* SnGeO4(0 1 0) surface in #14, d_slab = 9.3 Å: revPBE electron affinity 6.54 eV
* Ge(0 0 1) surface, H-passivated thin film, t = 4.3 Å: hybrid DFT (HSE06) electron affinity 3.05 eV
* ZnTe in F-43m, (110) surface, 10.9 Å film: hybrid DFT (HSE06) electron affinity 3.26 eV; vs experiment: ZnTe (F-43m): electron affinity 3.5 eV (approximate value)
* BiSbTe3 in #166, sheet, 2-layer-thick film: PBE+D3(BJ) electron affinity 4.40 eV
* TiGe2O6(0 0 1) surface in #5, d_slab = 11.6 Å: DFT (PBEsol) electron affinity 4.92 eV
* CdZnSeTe in P3m1, (11-20) surface, 8.7 Å film: HSE03 electron affinity 3.76 eV
* WSSe in #160, sheet, 1-layer-thick film: DFT (LDA) (remark: doubtful) electron affinity 3.55 eV
* Hf3TiSe8, sheet: DFT (PBE) electron affinity 5.29 eV
* GaAlP2 in R3m, (11-20) surface, 3.9 Å film: PBE+D3(BJ) electron affinity 3.75 eV
* InGa2P3(1 0 0) surface in #119, d_slab = 5.9 Å: DFT (PBEsol) electron affinity 4.96 eV
* phenacite-type Ge3N4(0001) surface, d_slab = 4.6 Å: hybrid DFT (HSE06) electron affinity 5.37 eV
* InBNAs in R3m, (11-20) surface, 3.5 Å film: DFT (PBE) electron affinity 3.34 eV